Crystal; Case; Theory; Remark; Cl 2p3/2 XPS shift, initial-state part (ref. Cl bonded to Cl in Cl2 gas) [eV]
bare GaAs(110) surface; Cl atom (bonded to Cl) of intact adsorbed Cl2, at a coverage of 0.74/nm²; r²SCAN ΔSCF on r²SCAN+rVV10 geometries; "not checked against measurements; at best metastable, as a reacted form is lower"; -2.15